Simulation summary

1. L12 Ti3Al (Pm-3m): DFT-r2SCAN spin polarization ratio at the Fermi energy (absolute value) 0.00 %